compound  case  method  remark  electronic dielectric constant along a  high-frequency relative permittivity ε∞ in the b direction  ε∞ (E ∥ c)
periodic (110) heterostructure of alternating BaTiO3 and BaZrO3 perovskite layers  1/1 periodicity in cation planes, stress-free P4mm structure, pseudocubic frame with a ≤ b  LDA  the same calculation in PBEsol on the r2SCAN+rVV10 structure missed its lab check  5.50  5.50  5.12
TiO2 (anatase, 16 f.u.) with Ti partially replaced by 1 Gd and 1 Ta  lowest-energy configuration found, zero stress, space group P1, axes of the ideal anatase cell with a ≤ b  PBEsol on r²SCAN+rVV10 geometries  this method missed its lab check  6.37  6.40  5.85
perovskite BaZrO3 with 2 Al for Zr and 1 O vacancy in 8 formula units  lowest arrangement found, stress-free, space group Amm2, pseudocubic axes a ≤ b ≤ c  LDA  the same calculation in PBEsol on the r2SCAN+rVV10 structure missed its lab check  4.72  4.72  4.72
perovskite-phase BaZrO3 with 1 zinc and 2 tantalum co-substituted for zirconium in every 8 formula units  most favorable arrangement found, cell and ions relaxed, space group P4/m, referred to pseudo-cubic axes a ≤ b ≤ c  LDA  the same calculation in PBEsol on the r2SCAN+rVV10 structure missed its lab check  5.00  4.96  4.96